Relaxed structures from a DFT study of these cases:
- an O vacancy with added 2 H near the interface of SiO2 on Si(001) (model 3)
- an O vacancy near the interface of SiO2 on Si(001) (model 3)

They can include metastable forms and reference structures, such as a clean host or a free molecule. Learned potentials proposed many of the starting structures, and made any amorphous part.

A periodic cell (H8O68Si133), relaxed in r2SCAN:
209
Lattice="10.8886 0 0 0 10.8886 0 0.5359 0.1607 30.0152" pbc="T T T"
O 2.819 8.218 0.178
O 8.335 2.739 0.273
Si 1.665 7.135 0.648
Si 1.283 1.292 0.728
Si 4.362 4.149 0.687
Si 9.141 9.127 0.744
Si 3.928 9.348 0.657
Si 7.245 1.621 0.812
Si 7.456 7.404 0.775
Si 9.46 3.793 0.868
Si 2.801 5.442 1.902
Si 2.824 0.055 1.999
Si 8.332 5.544 1.974
Si 0.085 8.239 1.988
Si 5.581 8.23 1.952
Si 5.664 2.81 2.086
Si 8.295 10.869 2.099
Si 0.053 2.62 2.206
Si 4.229 1.404 3.349
Si 4.227 6.787 3.285
Si 1.484 4.096 3.353
Si 6.989 4.193 3.414
Si 9.717 6.809 3.39
Si 1.454 9.586 3.371
Si 6.845 9.582 3.416
Si 9.629 1.271 3.535
Si 2.858 2.75 4.713
Si 5.563 5.489 4.739
Si 2.853 8.168 4.653
Si 8.28 8.181 4.699
Si 5.534 0.051 4.774
Si 8.291 2.75 4.766
Si 0.156 5.444 4.753
Si 0.141 10.857 4.838
Si 1.506 1.383 6.104
Si 6.918 1.398 6.116
Si 4.216 4.103 6.086
Si 9.679 4.081 6.11
Si 1.522 6.82 6.075
Si 6.934 6.836 6.094
Si 4.178 9.527 6.074
Si 9.631 9.498 6.123
Si 8.296 5.446 7.433
Si 11.018 8.143 7.443
Si 5.56 8.191 7.445
Si 2.84 10.888 7.448
Si 0.139 2.719 7.472
Si 5.564 2.748 7.459
Si 2.863 5.459 7.453
Si 8.285 10.9 7.457
Si 4.204 1.37 8.788
Si 9.655 1.356 8.83
Si 1.51 4.078 8.81
Si 6.947 4.09 8.809
Si 4.223 6.817 8.823
Si 9.668 6.78 8.797
Si 1.475 9.52 8.799
Si 6.914 9.548 8.813
Si 8.287 8.145 10.12
Si 2.874 2.719 10.169
Si 8.29 2.725 10.185
Si 5.595 5.444 10.167
Si 11.023 5.414 10.154
Si 2.838 8.175 10.169
Si 5.547 10.923 10.156
Si 11.018 10.867 10.173
Si 1.52 1.338 11.51
Si 6.882 1.39 11.537
Si 4.249 4.078 11.533
Si 9.679 4.071 11.54
Si 1.499 6.758 11.507
Si 6.963 6.794 11.523
Si 9.631 9.482 11.488
Si 4.191 9.571 11.513
Si 10.962 8.067 12.824
Si 5.569 8.189 12.798
Si 8.223 10.835 12.793
Si 11.063 2.69 12.851
Si 2.901 5.435 12.878
Si 8.321 5.43 12.91
Si 2.85 10.902 12.937
Si 5.568 2.758 12.976
Si 9.612 1.294 14.062
Si 1.442 9.405 14.121
Si 1.569 4.031 14.216
Si 4.261 6.868 14.197
Si 6.893 9.493 14.206
Si 6.974 4.136 14.338
Si 9.668 6.759 14.317
Si 4.206 1.385 14.358
Si 10.894 10.717 15.369
Si 8.393 2.656 15.525
Si 2.813 8.152 15.54
Si 11.111 5.362 15.582
Si 5.738 5.725 15.628
Si 8.256 8.167 15.597
Si 5.586 10.854 15.62
Si 3.054 2.943 15.741
O 1.082 0.823 16.107
Si 7.275 1.079 16.848
Si 10.141 3.606 16.775
Si 4.212 4.589 16.868
Si 1.787 6.527 16.904
Si 4.017 9.623 16.885
Si 9.411 9.707 16.869
Si 0.842 1.963 17.231
O 2.355 2.565 17.234
Si 6.873 7.124 17.182
O 3.014 5.572 17.436
O 8.36 10.86 17.394
H 3.118 10.582 17.586
O 6.694 1.881 18.138
O 4.99 3.93 18.144
H 9.816 3.99 18.162
O 1.052 7.138 18.223
O 9.992 8.946 18.199
Si 5.391 8.549 18.398
O 11.217 1.197 18.56
O 7.589 4.349 18.624
Si 6.342 3.316 18.774
Si 7.941 5.928 18.932
O 9.508 6.405 18.938
Si 10.586 7.63 18.946
O 6.065 9.817 19.225
O 4.742 7.609 19.586
Si 10.962 1.237 20.152
O 6.035 3.035 20.328
O 10.999 8.094 20.442
O 9.372 1.233 20.529
O 7.452 6.125 20.473
O 4.66 0.862 20.567
O 0.772 2.59 20.67
H 5.126 5.126 20.703
Si 5.663 10.492 20.651
O 0.693 10.745 20.755
O 3.363 3.085 20.864
Si 4.78 2.373 21.119
Si 4.541 7.849 21.192
O 7.025 0.119 21.338
O 1.66 4.994 21.421
Si 10.888 9.413 21.377
Si 1.901 3.374 21.515
Si 6.249 5.662 21.467
O 3.041 7.356 21.545
O 4.822 9.405 21.513
Si 8.597 0.284 21.607
O 9.302 9.715 21.569
O 5.639 7.043 22.079
Si 2.366 6.121 22.345
O 6.776 4.641 22.622
O 5.191 2.49 22.684
O 0.702 9.139 22.798
O 1.754 2.791 23.011
O 8.789 0.916 23.075
O 3.559 5.341 23.126
O 1.346 6.69 23.455
Si 6.134 3.475 23.568
H 2.1 3.265 23.774
H 7.538 7.174 23.895
Si 0.615 8.037 23.974
O 7.222 2.579 24.347
O 9.97 7.684 24.262
Si 8.105 1.229 24.496
O 5.258 4.218 24.708
Si 3.936 5.135 24.68
Si 8.561 7.31 24.929
O 7.21 10.836 24.965
O 2.683 4.298 25.294
O 1.305 8.595 25.311
O 4.152 6.565 25.379
O 9.3 1.512 25.543
O 8.707 5.874 25.687
O 5.561 8.818 25.758
H 2.777 10.602 25.778
O 8.141 8.521 25.948
Si 6.954 9.626 26.024
O 0.731 2.746 26.155
Si 4.609 7.692 26.449
Si 2.137 9.444 26.41
Si 1.996 3.641 26.602
Si 10.149 2.272 26.677
O 3.29 8.447 27.011
O 9.36 3.633 27.09
Si 8.95 5.205 27.134
O 3.084 2.702 27.334
O 5.24 4.237 27.471
O 6.905 10.296 27.493
O 1.586 4.857 27.572
O 5.429 6.902 27.614
O 1.128 9.973 27.566
O 5.321 1.522 27.779
O 10.374 1.197 27.877
O 10.136 6.062 27.858
Si 4.518 2.897 28.045
O 7.579 5.335 27.967
Si 5.996 5.494 28.186
Si 6.102 0.321 28.545
Si 0.583 5.553 28.623
Si 11.039 10.773 28.578
O 9.925 9.75 29.178
O 1.399 6.749 29.332
O 5.058 10.258 29.339
H 7.698 7.337 29.358
O 7.164 1.016 29.53
O 4.359 3.174 29.636
H 2.333 2.385 29.74
O 10.988 4.435 29.677
O 5.714 5.414 29.784
O 0.954 0.338 29.904

A periodic cell (H8O68Si133), relaxed in r2SCAN:
209
Lattice="10.8886 0 0 0 10.8886 0 0.5359 0.1607 30.0152" pbc="T T T"
O 2.837 8.187 0.185
O 8.385 2.709 0.257
Si 4.37 4.148 0.701
Si 1.691 7.1 0.669
Si 9.155 9.097 0.728
Si 3.944 9.317 0.67
Si 1.298 1.245 0.765
Si 7.262 1.61 0.777
Si 7.476 7.359 0.758
Si 9.532 3.717 0.896
Si 2.816 5.421 1.934
Si 8.38 5.505 1.949
Si 5.603 8.191 1.948
Si 2.843 0.014 2.022
Si 0.099 8.219 1.983
Si 5.692 2.8 2.073
Si 8.294 10.844 2.075
Si 0.072 2.549 2.269
Si 4.249 1.393 3.342
Si 4.244 6.769 3.299
Si 1.495 4.068 3.373
Si 7.021 4.175 3.402
Si 9.731 6.79 3.383
Si 1.462 9.556 3.383
Si 6.854 9.56 3.407
Si 9.614 1.219 3.559
Si 2.878 2.73 4.72
Si 5.587 5.467 4.735
Si 2.864 8.147 4.663
Si 8.291 8.163 4.693
Si 5.546 0.036 4.768
Si 8.297 2.728 4.772
Si 0.164 5.428 4.757
Si 0.146 10.822 4.851
Si 1.51 1.369 6.102
Si 6.92 1.385 6.12
Si 4.232 4.091 6.087
Si 9.683 4.069 6.11
Si 1.529 6.804 6.081
Si 6.943 6.826 6.091
Si 4.184 9.521 6.072
Si 9.634 9.473 6.133
Si 8.302 5.438 7.433
Si 5.566 8.184 7.439
Si 2.843 10.879 7.448
Si 0.146 2.711 7.469
Si 5.569 2.739 7.465
Si 2.874 5.448 7.452
Si 0.136 8.128 7.45
Si 8.29 10.89 7.457
Si 4.199 1.369 8.788
Si 9.656 1.355 8.827
Si 1.512 4.074 8.807
Si 6.947 4.09 8.81
Si 4.225 6.816 8.82
Si 9.669 6.773 8.801
Si 1.474 9.517 8.799
Si 6.912 9.545 8.811
Si 8.287 8.146 10.117
Si 2.87 2.72 10.17
Si 8.291 2.727 10.182
Si 5.596 5.448 10.167
Si 11.025 5.412 10.153
Si 2.841 8.178 10.165
Si 5.545 10.925 10.152
Si 11.017 10.87 10.172
Si 1.51 1.347 11.513
Si 6.877 1.397 11.531
Si 4.244 4.084 11.528
Si 9.674 4.078 11.538
Si 1.497 6.766 11.5
Si 6.959 6.805 11.522
Si 9.622 9.492 11.483
Si 4.184 9.582 11.51
Si 10.957 8.08 12.811
Si 5.569 8.211 12.793
Si 8.213 10.846 12.791
Si 11.049 2.699 12.854
Si 2.897 5.444 12.87
Si 8.317 5.442 12.906
Si 2.844 10.915 12.935
Si 5.562 2.768 12.971
Si 9.586 1.312 14.067
Si 1.423 9.426 14.111
Si 1.554 4.051 14.207
Si 4.258 6.887 14.177
Si 6.878 9.523 14.215
Si 6.963 4.151 14.33
Si 9.659 6.785 14.304
Si 4.197 1.404 14.357
Si 10.879 10.742 15.367
Si 8.366 2.674 15.536
Si 2.807 8.172 15.507
Si 11.097 5.391 15.566
Si 5.738 5.752 15.608
Si 8.256 8.199 15.589
Si 5.574 10.888 15.641
Si 3.041 2.968 15.726
O 1.075 0.856 16.082
Si 10.121 3.641 16.757
Si 4.201 4.622 16.835
Si 7.247 1.123 16.899
Si 1.783 6.557 16.871
Si 3.997 9.632 16.872
Si 9.393 9.746 16.873
Si 0.824 2.002 17.2
O 2.341 2.595 17.221
Si 6.881 7.143 17.165
O 3.002 5.6 17.406
O 8.336 10.89 17.413
H 3.092 10.573 17.588
O 4.98 3.97 18.106
H 9.791 4.007 18.146
O 6.686 1.927 18.204
O 1.065 7.198 18.184
O 9.976 8.978 18.199
Si 5.379 8.545 18.365
O 11.166 1.242 18.518
O 7.567 4.389 18.676
Si 6.301 3.377 18.809
Si 7.953 5.964 18.931
O 9.532 6.409 18.858
Si 10.588 7.649 18.909
O 6.007 9.825 19.211
O 4.763 7.536 19.514
Si 10.919 1.242 20.11
O 5.895 3.171 20.348
O 10.986 8.084 20.416
O 9.335 1.207 20.506
O 7.541 6.22 20.475
O 4.686 0.841 20.685
O 0.71 2.584 20.669
Si 5.653 10.436 20.679
O 0.68 10.745 20.66
O 3.297 3.024 20.955
Si 4.558 7.705 21.12
Si 4.752 2.385 21.179
Si 10.906 9.422 21.325
O 7.031 10.923 21.349
O 1.592 4.967 21.435
O 3.041 7.273 21.474
O 4.884 9.256 21.494
Si 8.593 0.263 21.61
Si 1.823 3.347 21.551
O 9.332 9.713 21.592
Si 7.026 6.113 22.008
O 5.542 6.765 21.986
Si 2.336 6.093 22.329
O 6.957 4.598 22.604
O 5.226 2.541 22.723
O 0.788 9.188 22.713
H 7.921 6.897 22.86
O 1.617 2.781 23.047
O 8.761 0.942 23.061
O 3.483 5.285 23.138
O 1.348 6.741 23.43
Si 6.204 3.529 23.564
H 2.045 3.209 23.796
Si 0.728 8.145 23.933
O 7.238 2.609 24.396
O 10.081 7.878 24.355
Si 8.081 1.234 24.488
O 5.336 4.345 24.664
Si 3.931 5.129 24.673
O 7.138 10.862 24.915
O 1.522 8.755 25.189
O 2.75 4.218 25.329
O 4.074 6.575 25.368
O 9.28 1.445 25.553
O 5.525 8.807 25.703
Si 9.374 7.638 25.789
O 8.966 6.051 25.897
O 8.081 8.588 25.902
H 2.926 10.716 25.935
Si 6.888 9.657 25.974
O 0.714 2.704 26.099
Si 4.592 7.686 26.426
Si 2.232 9.521 26.425
Si 1.946 3.622 26.596
Si 10.146 2.229 26.656
H 10.301 7.992 26.859
O 3.313 8.465 27.048
O 9.366 3.595 27.072
Si 8.951 5.15 27.247
O 2.957 2.697 27.449
O 6.823 10.327 27.444
O 5.092 4.237 27.463
O 1.434 4.876 27.473
O 1.139 9.977 27.537
O 5.424 6.888 27.574
O 5.233 1.523 27.796
O 10.389 1.182 27.876
O 7.481 5.208 27.88
Si 4.426 2.888 28.085
Si 5.924 5.461 28.15
O 9.999 5.898 28.247
Si 6.062 0.337 28.536
Si 11.062 10.761 28.572
Si 0.593 5.454 28.722
O 9.949 9.728 29.164
H 7.688 7.288 29.346
O 1.447 6.663 29.36
O 5.065 10.256 29.366
O 7.158 1.043 29.482
O 4.345 3.162 29.677
H 2.356 2.364 29.815
O 11.197 4.27 29.779
O 5.681 5.41 29.757
O 0.976 0.314 29.9

A periodic cell (H8O68Si133), relaxed in r2SCAN:
209
Lattice="10.8886 0 0 0 10.8886 0 0.5359 0.1607 30.0152" pbc="T T T"
O 2.819 8.218 0.178
O 8.335 2.739 0.273
Si 1.665 7.135 0.648
Si 1.283 1.292 0.728
Si 4.362 4.149 0.687
Si 9.141 9.127 0.744
Si 3.927 9.349 0.657
Si 7.245 1.621 0.812
Si 7.456 7.404 0.775
Si 9.46 3.793 0.868
Si 2.801 5.442 1.902
Si 2.824 0.055 1.999
Si 8.332 5.544 1.974
Si 0.085 8.239 1.988
Si 5.581 8.23 1.952
Si 5.664 2.81 2.087
Si 8.295 10.869 2.099
Si 0.053 2.62 2.205
Si 4.229 1.404 3.349
Si 4.227 6.787 3.285
Si 1.484 4.096 3.353
Si 6.989 4.193 3.414
Si 9.717 6.809 3.39
Si 1.453 9.586 3.371
Si 6.845 9.582 3.416
Si 9.629 1.271 3.535
Si 2.858 2.75 4.713
Si 5.563 5.489 4.739
Si 2.853 8.168 4.653
Si 8.28 8.181 4.699
Si 5.534 0.051 4.774
Si 8.291 2.75 4.766
Si 0.156 5.444 4.753
Si 0.141 10.857 4.838
Si 1.505 1.383 6.104
Si 6.918 1.399 6.116
Si 4.216 4.103 6.086
Si 9.679 4.082 6.11
Si 1.522 6.82 6.075
Si 6.934 6.836 6.094
Si 4.178 9.527 6.074
Si 9.631 9.498 6.123
Si 8.296 5.446 7.433
Si 11.018 8.143 7.443
Si 5.56 8.191 7.445
Si 2.84 10.888 7.448
Si 0.139 2.719 7.472
Si 5.564 2.748 7.459
Si 2.863 5.459 7.453
Si 8.285 10.9 7.457
Si 4.204 1.37 8.788
Si 9.655 1.356 8.83
Si 1.51 4.078 8.81
Si 6.947 4.09 8.809
Si 4.223 6.817 8.823
Si 9.668 6.78 8.797
Si 1.475 9.52 8.799
Si 6.914 9.548 8.813
Si 8.287 8.145 10.12
Si 2.874 2.719 10.169
Si 8.29 2.725 10.185
Si 5.595 5.444 10.167
Si 11.023 5.414 10.154
Si 2.838 8.175 10.169
Si 5.547 10.923 10.156
Si 11.018 10.867 10.173
Si 1.52 1.338 11.51
Si 6.882 1.39 11.537
Si 4.249 4.078 11.533
Si 9.679 4.071 11.54
Si 1.498 6.758 11.507
Si 6.963 6.794 11.523
Si 9.631 9.482 11.488
Si 4.19 9.571 11.513
Si 10.962 8.067 12.824
Si 5.568 8.189 12.798
Si 8.223 10.835 12.793
Si 11.063 2.69 12.851
Si 2.901 5.435 12.878
Si 8.321 5.43 12.91
Si 2.85 10.902 12.937
Si 5.568 2.758 12.976
Si 9.611 1.294 14.062
Si 1.441 9.405 14.121
Si 1.569 4.031 14.216
Si 4.261 6.868 14.197
Si 6.893 9.493 14.206
Si 6.974 4.136 14.338
Si 9.668 6.759 14.317
Si 4.206 1.385 14.358
Si 10.893 10.717 15.369
Si 8.393 2.656 15.525
Si 2.813 8.152 15.539
Si 11.111 5.362 15.582
Si 5.738 5.725 15.628
Si 8.256 8.167 15.597
Si 5.586 10.854 15.62
Si 3.054 2.943 15.741
O 1.082 0.823 16.107
Si 7.275 1.079 16.848
Si 10.141 3.606 16.775
Si 4.212 4.589 16.868
Si 1.787 6.526 16.904
Si 4.017 9.623 16.885
Si 9.411 9.707 16.869
Si 0.842 1.963 17.231
O 2.355 2.565 17.234
Si 6.873 7.124 17.182
O 3.014 5.572 17.436
O 8.36 10.86 17.394
H 3.118 10.582 17.586
O 6.694 1.881 18.138
O 4.99 3.93 18.143
H 9.816 3.99 18.162
O 1.052 7.138 18.223
O 9.992 8.946 18.199
Si 5.391 8.55 18.398
O 11.217 1.197 18.56
O 7.589 4.349 18.623
Si 6.342 3.316 18.774
Si 7.941 5.928 18.932
O 9.508 6.405 18.938
Si 10.586 7.63 18.946
O 6.065 9.817 19.225
O 4.742 7.609 19.586
Si 10.963 1.237 20.152
O 6.035 3.036 20.328
O 10.999 8.094 20.442
O 9.373 1.233 20.529
O 7.452 6.125 20.473
O 4.66 0.862 20.567
O 0.772 2.59 20.67
H 5.126 5.126 20.704
Si 5.663 10.492 20.651
O 0.693 10.745 20.755
O 3.363 3.085 20.864
Si 4.78 2.373 21.118
Si 4.541 7.849 21.192
O 7.025 0.119 21.338
O 1.66 4.994 21.421
Si 10.887 9.412 21.377
Si 1.901 3.374 21.515
Si 6.249 5.662 21.467
O 3.042 7.356 21.545
O 4.822 9.405 21.513
Si 8.597 0.284 21.607
O 9.302 9.715 21.569
O 5.64 7.043 22.079
Si 2.366 6.121 22.345
O 6.776 4.641 22.623
O 5.192 2.49 22.683
O 0.702 9.139 22.798
O 1.754 2.791 23.011
O 8.789 0.916 23.075
O 3.56 5.341 23.126
O 1.346 6.69 23.455
Si 6.134 3.475 23.568
H 2.1 3.265 23.774
H 7.539 7.175 23.894
Si 0.616 8.037 23.974
O 7.222 2.579 24.347
O 9.971 7.685 24.264
Si 8.105 1.229 24.496
O 5.258 4.218 24.708
Si 3.937 5.134 24.68
Si 8.561 7.31 24.93
O 7.21 10.836 24.965
O 2.683 4.298 25.294
O 1.307 8.595 25.31
O 4.152 6.565 25.379
O 9.301 1.512 25.543
O 8.706 5.874 25.687
O 5.561 8.818 25.758
H 2.778 10.603 25.78
O 8.141 8.521 25.949
Si 6.954 9.626 26.024
O 0.731 2.746 26.155
Si 4.609 7.692 26.45
Si 2.137 9.444 26.41
Si 1.996 3.641 26.602
Si 10.149 2.272 26.677
O 3.29 8.447 27.012
O 9.36 3.633 27.09
Si 8.95 5.205 27.134
O 3.084 2.702 27.334
O 5.24 4.237 27.471
O 6.905 10.296 27.493
O 1.586 4.856 27.573
O 5.429 6.902 27.614
O 1.128 9.973 27.566
O 5.321 1.522 27.779
O 10.374 1.196 27.877
O 10.136 6.062 27.858
Si 4.518 2.897 28.045
O 7.579 5.335 27.968
Si 5.997 5.494 28.186
Si 6.102 0.321 28.545
Si 0.583 5.553 28.622
Si 11.039 10.773 28.578
O 9.925 9.75 29.178
O 1.399 6.749 29.332
O 5.058 10.258 29.339
H 7.697 7.337 29.358
O 7.164 1.016 29.531
O 4.359 3.174 29.635
H 2.333 2.385 29.74
O 10.987 4.435 29.677
O 5.714 5.414 29.785
O 0.954 0.338 29.904

A periodic cell (H8O68Si133), relaxed in r2SCAN:
209
Lattice="10.8886 0 0 0 10.8886 0 0.5359 0.1607 30.0152" pbc="T T T"
O 2.85 8.183 0.189
O 8.399 2.705 0.261
Si 4.385 4.145 0.705
Si 1.704 7.097 0.672
Si 9.17 9.094 0.733
Si 3.958 9.314 0.674
Si 1.312 1.242 0.77
Si 7.276 1.606 0.782
Si 7.49 7.356 0.762
Si 9.545 3.714 0.9
Si 2.829 5.418 1.937
Si 2.857 0.011 2.026
Si 8.393 5.502 1.953
Si 0.113 8.216 1.987
Si 5.616 8.188 1.952
Si 5.706 2.796 2.077
Si 8.308 10.84 2.08
Si 0.085 2.545 2.273
Si 4.263 1.389 3.346
Si 4.258 6.765 3.302
Si 1.508 4.065 3.376
Si 7.034 4.172 3.407
Si 9.744 6.786 3.388
Si 1.475 9.553 3.387
Si 6.868 9.556 3.411
Si 9.627 1.215 3.564
Si 2.892 2.727 4.723
Si 5.601 5.464 4.739
Si 2.877 8.143 4.667
Si 8.304 8.16 4.697
Si 5.56 0.032 4.772
Si 8.31 2.725 4.776
Si 0.177 5.424 4.761
Si 0.159 10.819 4.855
Si 1.523 1.365 6.106
Si 6.933 1.382 6.124
Si 4.245 4.088 6.09
Si 9.697 4.065 6.114
Si 1.542 6.8 6.085
Si 6.957 6.822 6.095
Si 4.197 9.517 6.076
Si 9.647 9.47 6.137
Si 8.315 5.434 7.437
Si 5.579 8.181 7.443
Si 0.16 2.708 7.473
Si 5.582 2.735 7.468
Si 2.887 5.444 7.456
Si 0.149 8.124 7.454
Si 2.856 10.876 7.451
Si 8.303 10.886 7.461
Si 4.213 1.365 8.792
Si 9.669 1.351 8.831
Si 1.525 4.071 8.811
Si 6.96 4.086 8.814
Si 4.238 6.813 8.823
Si 9.682 6.769 8.804
Si 1.488 9.514 8.803
Si 6.925 9.542 8.815
Si 8.3 8.142 10.12
Si 2.883 2.716 10.174
Si 8.304 2.723 10.186
Si 5.609 5.444 10.171
Si 11.039 5.408 10.156
Si 2.853 8.174 10.169
Si 5.558 10.922 10.155
Si 11.03 10.866 10.175
Si 1.523 1.344 11.516
Si 6.889 1.393 11.535
Si 4.257 4.08 11.531
Si 9.687 4.074 11.542
Si 1.51 6.762 11.504
Si 6.972 6.802 11.526
Si 9.635 9.488 11.486
Si 4.197 9.579 11.514
Si 10.97 8.077 12.814
Si 5.582 8.208 12.797
Si 8.226 10.842 12.794
Si 11.062 2.695 12.858
Si 2.91 5.441 12.874
Si 8.33 5.439 12.909
Si 2.857 10.912 12.939
Si 5.575 2.764 12.974
Si 9.599 1.308 14.07
Si 1.436 9.423 14.114
Si 1.567 4.047 14.21
Si 4.271 6.884 14.18
Si 6.891 9.52 14.219
Si 6.976 4.147 14.333
Si 9.672 6.782 14.307
Si 4.21 1.4 14.361
Si 10.892 10.738 15.371
Si 8.379 2.671 15.539
Si 2.82 8.169 15.511
Si 11.11 5.387 15.57
Si 5.75 5.749 15.611
Si 8.269 8.195 15.592
Si 5.586 10.884 15.645
Si 3.054 2.964 15.729
O 1.087 0.853 16.086
Si 10.134 3.637 16.76
Si 4.214 4.618 16.838
Si 7.261 1.119 16.903
Si 1.796 6.554 16.874
Si 4.01 9.628 16.876
Si 9.406 9.743 16.877
Si 0.837 1.999 17.204
O 2.354 2.591 17.225
Si 6.893 7.139 17.169
O 3.016 5.597 17.41
O 8.35 10.887 17.416
H 3.105 10.569 17.593
O 4.994 3.966 18.109
H 9.804 4.002 18.149
O 6.7 1.923 18.208
O 1.077 7.194 18.187
O 9.989 8.974 18.203
Si 5.392 8.542 18.369
O 11.179 1.239 18.522
O 7.581 4.385 18.678
Si 6.315 3.373 18.812
Si 7.966 5.96 18.933
O 9.545 6.405 18.862
Si 10.601 7.646 18.912
O 6.021 9.821 19.215
O 4.777 7.532 19.518
Si 10.932 1.238 20.114
O 5.91 3.168 20.351
O 11 8.08 20.419
O 9.348 1.204 20.51
O 7.553 6.214 20.478
O 4.7 0.839 20.687
O 0.725 2.58 20.673
Si 5.666 10.433 20.682
O 0.694 10.741 20.663
O 3.311 3.022 20.957
Si 4.572 7.703 21.124
Si 4.766 2.383 21.182
Si 10.919 9.418 21.328
O 1.605 4.963 21.44
O 7.045 10.919 21.353
O 3.054 7.268 21.479
O 4.897 9.253 21.497
Si 8.606 0.259 21.614
Si 1.838 3.343 21.554
O 9.346 9.708 21.595
Si 7.04 6.11 22.011
O 5.556 6.763 21.99
Si 2.35 6.089 22.334
O 6.97 4.595 22.608
O 5.239 2.539 22.726
O 0.802 9.184 22.716
H 7.936 6.894 22.862
O 8.775 0.936 23.065
O 1.634 2.775 23.05
O 3.498 5.281 23.142
O 1.363 6.737 23.434
Si 6.216 3.525 23.568
H 2.063 3.202 23.798
Si 0.742 8.142 23.936
O 7.251 2.605 24.398
O 10.096 7.874 24.359
Si 8.095 1.23 24.492
O 5.35 4.34 24.669
Si 3.945 5.126 24.678
O 7.151 10.859 24.919
O 1.537 8.754 25.191
O 2.763 4.215 25.333
O 4.088 6.571 25.372
O 9.293 1.442 25.556
O 5.539 8.804 25.707
Si 9.388 7.635 25.793
O 8.979 6.047 25.9
O 8.094 8.584 25.906
H 2.94 10.714 25.94
Si 6.901 9.653 25.978
O 0.727 2.701 26.104
Si 4.605 7.683 26.43
Si 2.246 9.518 26.429
Si 1.96 3.619 26.6
Si 10.159 2.226 26.66
H 10.314 7.989 26.864
O 9.378 3.591 27.076
O 3.326 8.462 27.052
Si 8.964 5.146 27.25
O 6.838 10.323 27.448
O 2.971 2.693 27.453
O 5.105 4.234 27.467
O 1.448 4.872 27.478
O 1.152 9.973 27.539
O 5.437 6.885 27.578
O 5.247 1.52 27.799
O 10.402 1.179 27.88
O 7.494 5.205 27.883
Si 4.44 2.885 28.089
Si 5.937 5.458 28.153
O 10.013 5.895 28.251
Si 6.076 0.333 28.54
Si 11.075 10.759 28.576
Si 0.606 5.451 28.726
O 9.964 9.725 29.169
H 7.705 7.286 29.349
O 1.46 6.66 29.364
O 5.078 10.253 29.369
O 7.171 1.039 29.486
O 4.36 3.158 29.681
H 2.37 2.363 29.822
O 11.21 4.267 29.784
O 5.694 5.406 29.761
O 0.992 0.312 29.902
